Simulation summary

Q: What does DFT-r2SCAN give for an O atom (bonded to 3 In; 3.35 Å from the defect) at interstitial H (charge -1; as a hydroxyl; nearest metals Zn at 2.5 Å, In at 2.7 Å, In at 2.7 Å, Ga at 2.9 Å and Ga at 3.6 Å) in amorphous InGaZnO4 of low density (4.75 g/cm³) (remark: not checked against measurements; a learned potential made the glass; it may ionize in a larger cell; metals trap two of the electrons, and in HSE06 such forms are almost never as stable as charge +1; without the cell's charged background, about 0.2 eV higher per unit of positive charge; with the core hole its sign may differ)?
A: The initial-state O 1s core-level binding energy shift relative to the O average in the defect-free film is -0.62 eV and the initial-state contribution to the O 1s binding energy shift, referenced to the same atom with no defect present is -0.17 eV.